formula & space group & case & method & remark & result \\
\hline
Zr-Cd compound ZrCd3 & No. 221 & neutral interstitial carbon atom (C_i), supercell of 32 atoms & LDA & - & density of states within about 0.4 eV of the Fermi level 0.649 states/eV per atom \\
Ta3ReS6Se2 & No. 8 & antimony substituting for selenium (Sb_Se), site fraction 1/4 & vdW-DF-cx & - & density of states within about 0.4 eV of the Fermi level 0.331 states/eV per atom \\
permingeatite (Cu3SbSe4) & - & - & r²SCAN+SOC & - & density of states within about 0.4 eV of the Fermi level 0.338 states/eV per atom \\
Ni-Cu-Al compound Ni3Cu2Al & No. 147 & - & WC & - & density of states within about 0.4 eV of the Fermi level 0.909 states/eV per atom \\
TaSn4S6Se4 & No. 156 & - & rev-vdW-DF2 & - & density of states within about 0.4 eV of the Fermi level 0.187 states/eV per atom \\
yttrium hexaboride (YB6) & No. 221 & magnesium substituting for yttrium (Mg_Y), site fraction 1/8 & HSE06 & - & density of states within about 0.4 eV of the Fermi level 0.104 states/eV per atom \\
titanium aluminum hafnium carbide Ti2Al2Hf2C5 & No. 166 & neutral hafnium on the aluminum site (Hf_Al), supercell of 33 atoms & vdW-DF & - & density of states within about 0.4 eV of the Fermi level 0.314 states/eV per atom \\
V-Au compound VAu5 & No. 10 & - & HSE06 & - & density of states within about 0.4 eV of the Fermi level 0.278 states/eV per atom; spin polarisation near the Fermi level -8.78 %; largest spin moment on one atom 2.625 μB \\
chromium tin oxide CrSnO2 & No. 166 & fluorine substituting for oxygen (F_O), site fraction 1/14 & HISS & doubtful & density of states within about 0.4 eV of the Fermi level 0.118 states/eV per atom \\
barium iron nickel phosphide BaFeNiP2 & No. 5 & neutral iron monovacancy (V_Fe), supercell of 30 atoms & PBEsol & - & density of states within about 0.4 eV of the Fermi level 0.671 states/eV per atom; spin polarisation near the Fermi level 7.40 %; net spin moment of the cell 2.328 μB; largest spin moment on one atom 1.060 μB \\
TaNbRh6Co6Al2 & No. 44 & - & r2SCAN & - & density of states within about 0.4 eV of the Fermi level 0.967 states/eV per atom; energy of mixing from TaRh3Co3Al and NbRh3Co3Al in the Amm2 structure 0.060 meV/atom \\
GeS & Amm2 & - & r²SCAN+rVV10 & - & density of states within about 0.4 eV of the Fermi level 0.067 states/eV per atom \\
calcium rhodium phosphide Ca2Rh3P & No. 166 & neutral phosphorus monovacancy (V_P), supercell of 24 atoms & HSE06 & - & density of states within about 0.4 eV of the Fermi level 0.342 states/eV per atom \\
scandium silicide Sc3Si5 & No. 157 & gallium substituting for silicon (Ga_Si) (6-fold site), site fraction 1/15 & r²SCAN-L & - & density of states within about 0.4 eV of the Fermi level 0.350 states/eV per atom \\
zirconium tungsten nitride ZrWN2 & No. 174 & hafnium substituting for zirconium (Hf_Zr) (3-fold site), 16.7% Hf substitution & r2SCAN & - & density of states within about 0.4 eV of the Fermi level 0.158 states/eV per atom \\
Ta-Nb-Ru compound Ta3NbRu2 & No. 38 & - & r²SCAN+D3(BJ)-ATM+SOC & doubtful: the average over energy may be far from the value at the Fermi level itself, and can even change the other way & density of states within about 0.4 eV of the Fermi level 0.779 states/eV per atom \\
lithium scandium manganese selenide Li2ScMnSe4 & No. 10 & neutral manganese monovacancy (V_Mn), supercell of 32 atoms & HSE06 & - & density of states within about 0.4 eV of the Fermi level 0.155 states/eV per atom; spin polarisation near the Fermi level 69.90 %; net spin moment of the cell 9 μB; largest spin moment on one atom 4.021 μB \\
sodium molybdenum oxide NaMoO2 & No. 2 & tantalum substituting for molybdenum (Ta_Mo) (site 2 of 2), site fraction 1/8 & optPBE-vdW & - & density of states within about 0.4 eV of the Fermi level 0.156 states/eV per atom \\
Cr9Ru4 & R-3m & Pt substituting for Ru (16-fold site), 1 in 16 & r2SCAN & - & density of states within about 0.4 eV of the Fermi level 0.974 states/eV per atom \\
cobalt nickel antimonide CoNi2Sb & No. 123 & neutral cobalt monovacancy (V_Co), supercell of 32 atoms & PBEsol & - & density of states within about 0.4 eV of the Fermi level 0.888 states/eV per atom \\
SnSi5 & P3m1 & neutral Si-on-Sn antisite (site 1 of 2), 36-atom cell & LDA & - & density of states within about 0.4 eV of the Fermi level 0.097 states/eV per atom \\
hafnium niobium nickel silicide HfNbNi2Si4 & No. 99 & - & HSE03 & - & density of states within about 0.4 eV of the Fermi level 0.261 states/eV per atom; spin polarisation near the Fermi level 1.69 % \\
Hf-Zr-Bi compound HfZr3Bi4 & No. 59 & neutral hafnium on the zirconium site (Hf_Zr) (next to 6 Bi, 2 Hf and 2 Zr), supercell of 32 atoms & BEEF-vdW & - & density of states within about 0.4 eV of the Fermi level 0.609 states/eV per atom \\
strontium tin bismuth oxide Sr2SnBiO6 & No. 225 & - & LDA & - & density of states within about 0.4 eV of the Fermi level 0.105 states/eV per atom \\